First-principles data

* Si0.5Ge0.5(100)-(2×1) with one H per dimer atom, etch step H2O2(g) → H2O (near the surface, with no covalent bond to it) + O (on its neighbour Si and a further Si), with the surface's Si-Si parted (the first reaction of H2O2 near the Ge-Si back bond of (*Si)2(*SiH)GeH), at a site where one Si atom starts bonded to Si at 2.35, Ge at 2.38, Ge at 2.40, Ge at 2.41 Å, 1.22 nm² cell: transition-state theory on HSE06-D3(BJ)//r2SCAN+rVV10 with a ωB97M-V cluster correction (remark: r2SCAN+rVV10 missed its lab check on barriers; another bond may react more easily; one random arrangement of the alloy) log10 of the rate of crossing the barrier in s⁻¹ (from the gas at 1 Torr, per free site, 25 °C) -13.4, log10 of the rate of crossing the barrier in s⁻¹ (from the gas at 1 Torr, per free site, 250 °C) -6.6, log10 of the rate of crossing the barrier in s⁻¹ (from the gas at 1 Torr, per free site, 600 °C) -2.7, log10 of the rate constant of crossing the barrier in s⁻¹ (from the adsorbed state, 25 °C) -7.5, log10 of the rate constant of crossing the barrier in s⁻¹ (from the adsorbed state, 250 °C) 0.8, log10 of the rate constant of crossing the barrier in s⁻¹ (from the adsorbed state, 600 °C) 5.3
* MeSH adsorbed on bare monoclinic WO3(001), adsorbed without dissociation, 0.92/nm²: rev-vdW-DF2//r2SCAN+rVV10 (remark: not checked against measurements) adsorption energy (negative if bound) -0.93 eV
* bare Cu(111), ordered monolayer of the sulfonic acid C12H26O3S (R-SO3H → RSO3* + ½ H2, R = dodecyl), 4.55 molecules per nm², 1 per cell: rev-vdW-DF2 (remark: this kind of calculation missed its lab check; such tilts were far too large) tilt of the tails from the surface normal 38 degrees
* free-standing (101) slab of tetragonal (P42/nmc) Hf0.5Zr0.5O2 with 3 cation layers, indices based on a 3.6 × 3.6 × 5.2 Å unit cell, alternating Hf/Zr layers, 4 substitution(s) of 2 F for one O per 45 Å² on each side: LDA on r2SCAN+rVV10 geometries (remark: not checked against measurements; the film left that phase as it relaxed, and what it became depends on the search; the phase may yet survive in DFT) excess energy per surface area (mean of both faces, relative to the crystal and free HF and H2O at 0 K) -1.097 J/m², energy relative to the bulk monoclinic (P21/c) phase and free HF and H2O at 0 K -429.6 meV per cation, energy change from the bare film (per O replaced by 2 F, taking up HF and giving off H2O, negative if favorable) -1.782 eV, magnitude of the difference between its faces' vacuum levels 0.82 eV
* the gas-phase addition VOCl3 + H2 → VH(OH)Cl3: transition-state theory with Eckart tunneling on CCSD(T)//ωB97X-D3(BJ) (remark: not checked against measurements; may be far slower at low pressure; its basis overbinds saddles with such heavy atoms, so the barrier is probably too low) log10 of the rate constant in cm³ molecule⁻¹ s⁻¹ (100 °C, high-pressure limit) -39.6, log10 of the rate constant in cm³ molecule⁻¹ s⁻¹ (200 °C, high-pressure limit) -33.9, log10 of the rate constant in cm³ molecule⁻¹ s⁻¹ (300 °C, high-pressure limit) -30.2, log10 of the rate constant in cm³ molecule⁻¹ s⁻¹ (400 °C, high-pressure limit) -27.5
* H-terminated Si(100)-(2×1) (one H per dimer atom), C atom (in C11H21O2; bonded to H and 2 C) of reacted 2,2,6,6-tetramethyl-3,5-heptanedione (enol) (turned into C11H21O2 (with H from the slab, on Si)), adsorbed at an areal density of 0.42/nm²: HSE06 ΔSCF on r2SCAN+rVV10 geometries (remark: its lab check passed, but had no case like this; other products may be lower) core-level C 1s binding energy (from the vacuum level of the adsorbate-free surface, calibrated to one measured line) 288.42 eV
* a-SiO2 slab with 4.1 surface OH per nm², reaction O-[C5H13O2Si]* + Hf(OtBu)4 → O-Hf(OtBu)3* + [C5H13O2Si]OtBu (Hf(OtBu)4 = tetrakis(tert-butoxo)hafnium) at a full inhibitor layer of trimethoxy(propyl)silane (bound by Si(nPr)(OMe)3 + H* → SiC5H13O2* + CH4O; 2.8 per nm²), less one molecule per cell,, lateral cell area: 1.45 nm²: ωB97M-V//r2SCAN+rVV10 (remark: not checked against measurements; an unconfirmed saddle; one patch of a glass that a learned potential made; the slab has a lower form) transition-state energy (relative to the separated reactants) 0.87 eV
* As_Si substitutional defect at the coincidence-site interface of tetragonal-phase WSi2(110) and Ta-terminated WC-structured TaN(0001), 1 solute per 0.71 nm², 4:9 surface unit cell match, twist angle 0.2°, TaN strain 3.1% and 2.3%: RPBE (remark: not checked against measurements; an idealized interface, with no sites tried inside the TaN) segregation energy from a substitutional site in bulk WSi2 (negative if bound) (most stable site) -0.43 eV
* gaseous WO, name: tungsten monoxide: ωB97X-D3(BJ) (remark: a ground state's spin is unsure) Hirshfeld charge on the W atom 0.27 e, Hirshfeld charge on the O atom -0.27 e, Hirshfeld spin population on the W atom 2.07, Hirshfeld spin population on the O atom -0.07
* *NH2 → *NH + *H on TaSi2(10-12) (Si-terminated): harmonic transition-state theory on rev-vdW-DF2 (remark: this method missed its lab check on barriers; the surface itself rearranges) log10 of the forward rate constant in s⁻¹ (200 °C) 1.3, log10 of the forward rate constant in s⁻¹ (300 °C) 3.4, log10 of the forward rate constant in s⁻¹ (400 °C) 4.9, log10 of the backward rate constant in s⁻¹ (300 °C, per site at unit coverages) 0.1
* gaseous AlMe3(NH3), name: amminetrimethylaluminium: CCSD(T)//ωB97X-D3(BJ) (remark: not checked against measurements) vertical ionization energy 9.11 eV, adiabatic ionization energy 8.07 eV
* clean Mo(110) surface, triethylaluminium adsorbed on a full inhibitor layer of aniline (bound by aniline → C6H6N* + ½ H2; 2.6 per nm²), less one molecule per cell,, lateral cell area: 1.54 nm²: transition-state theory on rev-vdW-DF2//r2SCAN+rVV10 (remark: not checked against measurements; with estimated vibrations) Arrhenius activation energy of molecular desorption (250 °C) 1.92 eV, log10 of the rate constant of molecular desorption in s⁻¹ (150 °C) -3.0, log10 of the rate constant of molecular desorption in s⁻¹ (250 °C) 1.4, log10 of the rate constant of molecular desorption in s⁻¹ (350 °C) 4.4
* o-hafnium oxide [Pca21], Sn dopant on a Hf site (SnHf), chemical potentials referenced to the elemental phases: r2SCAN with HSE06 band edges (remark: not checked against measurements) formation energy with Fermi level in mid gap 6.26 eV, most stable charge with Fermi level in mid gap 0.00 e
* gas-phase reaction Zn(OMe)2 + NH3 → Zn(NH2)(OMe) + MeOH: r2SCAN-D4//PBE0-D3(BJ) (remark: not checked against measurements) reaction enthalpy at 298 K 12.8 kJ/mol
* polar orthorhombic (Pca21) ZrO2 with Al on 12.5% of the cation sites and F on 6.25% of the anion sites, stress-free, one quasi-random Zr28Al4O60F4 cell, single domain, axis 1 the long one and 3 along the polarization as counted from fluorite: DFT (LDA) (remark: not checked against measurements; the polar phase is strongly distorted; a more distorted form of the stress-free polar phase is lower) piezoelectric constant e33 -2.79 C/m², piezoelectric constant e31 -3.40 C/m², piezoelectric constant e32 -2.98 C/m², piezoelectric constant e15 -0.34 C/m², piezoelectric constant e24 0.72 C/m²
* short-circuited Mo(110)/Hf0.5Zr0.5O2(001)/Mo(110) capacitor with a polar Pca2_1 film, 8 cation planes thick, ordered alloy, bcc Mo strained to fit the film, abrupt single-domain model, polarization counted from cubic fluorite, with 1/2 O added and 1/2 H added for each outermost cation at its top interface, polarized away from the top interface, planes counted from the interface that the polarization points away from: r2SCAN+rVV10 (remark: not checked against measurements) out-of-plane polar cation-anion offset in cation plane 1 0.25 Å, out-of-plane polar cation-anion offset in cation plane 2 0.26 Å, out-of-plane polar cation-anion offset in cation plane 3 0.28 Å, out-of-plane polar cation-anion offset in cation plane 4 0.28 Å, out-of-plane polar cation-anion offset in cation plane 5 0.28 Å, out-of-plane polar cation-anion offset in cation plane 6 0.28 Å
* gas-phase dissociative ionization e⁻ + Te(SiMe3)Cl → TeCl + SiMe3⁺ + 2 e⁻: CCSD(T)//ωB97X-D3(BJ) (remark: not checked against measurements) thermochemical threshold energy at 0 K 9.10 eV
* ZrO2 in the polar orthorhombic Pca2_1 structure with Gd replacing 12.5% and Ge replacing 6.25% of the cations, charge-balanced by vacancies on 3.12% of the O sites, relaxed lattice parameters and positions (zero stress), one Zr26Gd4Ge2O62 SQS, no configurational averaging: r2SCAN+rVV10 (remark: not checked against measurements; the polar phase is strongly distorted) lattice constant a 5.264 Å, lattice constant b 5.114 Å, lattice constant c 5.138 Å
* Al2O3 on As-terminated In0.5Ga0.5As(001), O atom (bonded to 3 Al at 1.79 to 1.85 Å; 4.1 Å into the amorphous Al2O3 from the interface) in a stack: PBEsol ΔSCF on HSE06 geometries (remark: atoms' shifts narrowly missed their lab check; one small model of the interface; the alloy is an ordered stand-in) core-level O 1s binding-energy shift (relative to the mean line inside the amorphous Al2O3) 0.18 eV, initial-state part of the O 1s shift (relative to the mean line inside the amorphous Al2O3) 0.14 eV, final-state (screening) part of the O 1s shift (relative to the mean line inside the amorphous Al2O3) 0.04 eV
* β-ZrF4(-111) slab, ligand transfer F* + Si(CH3)4 → CH3* + SiF(CH3)3, which hands CH3 to a top Zr atom (originally bonded to 6 F), lateral cell area of 1.80 nm²: transition-state theory on r2SCAN+rVV10 (remark: this method missed its lab check on barriers) log10 of the rate constant of crossing the barrier in s⁻¹ (from the adsorbed state, 150 °C) -10.5, log10 of the rate constant of crossing the barrier in s⁻¹ (from the adsorbed state, 250 °C) -6.3, log10 of the rate constant of crossing the barrier in s⁻¹ (from the adsorbed state, 350 °C) -3.5
* magnesium oxide (MgO), B dopant on an O site (BO), relaxed off-site B, interstitial–vacancy-like configuration, defect charge +3, excluding scattering by free electrons and holes: HSE06 (partly with r2SCAN force constants) + T-matrix and Boltzmann transport (remark: the same calculation in r2SCAN missed its lab check on dopants that give free carriers; the defect's scattering is probably a little low) threshold defect concentration (lowering the lattice thermal conductivity at 300 K by 10%) 1.6e+19 cm⁻³, threshold defect concentration (lowering the lattice thermal conductivity at 300 K by 50%) 2.1e+20 cm⁻³
* otherwise hydrogen-covered (000-1) face of 4H-SiC with bilayer steps, reaction SiH2Cl* + H* → SiH2* + HCl(g) (elimination from an adsorbed fragment; the group's Cl leaves with the other site's H, and its Si atom bonds to that site) at two neighbouring atoms of a step's edge (Si-SiH2Cl and Si-H), 2.62 nm² slab cell: ωB97M-V//r2SCAN+rVV10 (remark: not checked against measurements) activation barrier 2.94 eV, reverse barrier (from the adsorbed products) 0.64 eV
* HfCl4 adsorbed on fluorinated wurtzite ZnO(10-10), with 11.9 F per nm², coverage 0.75 per nm², reacted: split into HfCl3 (on F, O and Zn) and Cl (on Zn), 1 Hf-Cl bond opened: r2SCAN+rVV10 (remark: not checked against measurements; the surface is metastable, as it has a lower form; other products may be lower) reactive adsorption energy from the gas (negative if exothermic) -3.17 eV
* clean W(110) surface, reaction [C4H10O3P]H* + Hf(NMe2)4 → [C4H10O3P]Hf(NMe2)3* + HNMe2 (Hf(NMe2)4 = tetrakis(dimethylamido)hafnium) at a full inhibitor layer of butylphosphonic acid (bound by BuPO3H2 → PC4H10O3* + ½ H2; 5.4 per nm²), 1.48 nm² periodic slab, gas held at 10 Pa: transition-state theory on optB88-vdW//r2SCAN+rVV10 (remark: not checked against measurements; from a constrained structure, not a true saddle; with estimated vibrations) Arrhenius activation energy of the reaction from the adsorbed state (250 °C) 5.06 eV, log10 of the rate constant of the reaction from the adsorbed state in s⁻¹ (250 °C) -40.2, log10 of the reaction probability per collision (250 °C) -51.1
* cubic Cd3In [Pm-3m], at the r2SCAN equilibrium geometry: hybrid DFT (HSE06) (remark: the lattice has imaginary phonons at 295 K in one or more functionals) product ρλ of resistivity and mean free path (constant mean free path) 8.44 ×10⁻¹⁶ Ω m²
* a-SiCN:H with 39 at.% H (modeled as Si36N22C28H54), reaction Si-CH3 + H2O → Si-OH + CH4 of one molecule with one Si-CH3 bond, one representative site, d(Si–C) = 1.87 Å, attacked Si bound to 2 N + 2 C, leaving C to 3 H + 1 Si, ∠Si–C–X = 110°, 111°, 113°: transition-state theory on r2SCAN+rVV10 (remark: not checked against measurements; the glass is a bond-switching model; no tunnelling or back reaction) log10 of the prefactor in s⁻¹ (including the zero-point term, 900 °C) 12.6
* aqueous Si–O bond cleavage by H2O, assisted by NH3, in the low-k organosilicate model cluster Si(CH3)3-OSiH3, direct mechanism with no adduct intermediate, 3 additional explicit waters, etchant concentration 1 mol/L: ωB97M-V/SMD//B3LYP-D4 (remark: this method missed its lab check) Gibbs energy barrier at 25 °C (largest rise from the reactants or any minimum reached first) 93.4 kJ/mol, log10 of the Eyring rate per bond in s⁻¹ (25 °C, 1 mol/L of etchant) -3.6, log10 of the second-order Eyring rate constant per bond in L mol⁻¹ s⁻¹ (25 °C, dilute limit) -3.6
* [Rh(OH)2(H2O)4]+ in water, octahedral structure, 2S + 1 = 1: B3LYP-D4/C-PCM with no outer waters highest harmonic wavenumber 3794 cm-1
* a-In-Ga-Zn-O (In:Ga:Zn = 2:2:1) containing an H_i defect, 168-atom supercell, sample 1: HISS + transition-state theory with r2SCAN prefactors (remark: a learned potential made the glass; the activation energy is too high, to judge by measurements) log10 of the defect's diffusivity in cm²/s (charge +1, at 100 °C) -19.5, log10 of the defect's diffusivity in cm²/s (charge +1, at 200 °C) -15.5, log10 of the defect's diffusivity in cm²/s (charge +1, at 300 °C) -12.9, log10 of the defect's diffusivity in cm²/s (charge +1, at 400 °C) -11.1
* a-In-Ga-O (cation ratio In:Ga = 3:1), O atom (bonded to 3 In; 2.88 Å from the defect) at an O vacancy (charge 0; the missing O was bonded to 3 In; nearest metals In at 1.7 Å, In at 2.0 Å, In at 2.1 Å, In at 3.7 Å and In at 3.7 Å): DFT (r2SCAN) (remark: not checked against measurements; a learned potential made the glass; the structure isn't a minimum in HSE06; it may ionize in a larger cell; with the core hole its sign may differ) initial-state O 1s binding-energy shift (relative to its element's mean in the defect-free film) 0.00 eV, initial-state O 1s binding-energy shift (relative to the same atom without the defect) 0.17 eV
* α-silicon nitride [P31c], Re dopant on a Si site (ReSi), 6c Wyckoff site, 4 N neighbors, mean distance 1.74 Å: DD-RSH-CAM (remark: spin-orbit coupling matters here, and is left out; less sure for a partly filled d or f shell) transition level above valence band (-1/-3) 6.07 eV, transition level below conduction band (-1/-3) 1.18 eV
* hydroxylated β-Ga2O3(010), with 5.8 terminal OH and 5.8 bridging OH per nm², after replacing 11.6 OH per nm² by Cl, reaction OH(surface) + HCl(g) → Cl(surface) + H2O(g), 1.37 nm² cell: RPBE//r2SCAN+rVV10 (remark: not checked against measurements; a rebuilt layer, which a real surface needn't reach) mean reaction energy (from zero up to this coverage) -0.06 eV, mean reaction energy (from 8.7 per nm² up to this coverage) 0.30 eV